hexagonal HoMnO3 (P6_3cm)
functional: BEEF-vdW
elastic constant C33: 298 GPa
elastic constant C44: 90.3 GPa
elastic constant C66: 54.6 GPa